{"formula": "delta-GaSe", "sg": "P63mc", "case": "two-dimensional crystal, layer count 4", "xc": "GLLB-SC", "me* [m0]": 0.15}